DFT results

formula & symmetry & case & method & remark & result \\
\hline
aluminum antimonide (AlSb) & F$\bar{4}$3m & Al vacancy, 1E20 defects/cc, defect charge -3, free-carrier scattering off & HSE06 (partly with r2SCAN force constants) + T-matrix and Boltzmann transport & the same calculation in r2SCAN missed its lab check on dopants that give free carriers; the defect's scattering is probably a little low; the change in the bonds probably reaches beyond the atoms calculated; from a small supercell, whose images affect the defect strongly; a lower structure may have been missed; this charge state may not be the stable one & lattice contribution to thermal conductivity at 300 K including boundary scattering with L$_b$ = 20 nm 3.86 W/m·K; lattice contribution to thermal conductivity at 300 K including boundary scattering with L$_b$ = 100 nm 6.87 W/m·K; lattice contribution to thermal conductivity at 300 K including boundary scattering with L$_b$ = 1000 nm 11.3 W/m·K \\
OH-terminated amorphous Al$_2$O$_3$ (7.2 OH nm⁻²) & - & reaction O-H* + WCl5 → O-WCl4* + HCl at a full inhibitor layer of bis(dimethylamino)dimethylsilane (bound by SiMe2(NMe2)2 + H* → SiC4H12N* + C2H7N; 1.8 per nm²), surface cell area 1.11 nm² & r2SCAN+rVV10 & not checked against measurements; one patch of a glass that a learned potential made; the slab has a lower form; the top may be a constrained point on the way into the layer & transition-state energy referenced to the reactants at infinite separation -0.36 eV; ΔE$_{TS}$, inhibited minus uninhibited surface, each at its best site 1.04 eV \\